First-principles data

We ran r2SCAN on substitutional Al on an Zn site near the amorphous Al2O3/amorphous InGaZn4O7 interface (0.1 Å into the a-InGaZn4O7 from interface 1) (remark: one site in one model; shallow levels aren't counted) and found that its equilibrium charge state over the entire bandgap of amorphous InGaZn4O7 is 1 e.
We ran HISS on Ge_Zn with added H near the a-HfO2/a-InGaZn4O7 interface (2.3 Å into the a-InGaZn4O7 from interface 1) (remark: one site in one model; shallow levels aren't counted) and found that its equilibrium charge state over the entire bandgap of amorphous InGaZn4O7 is 3 e.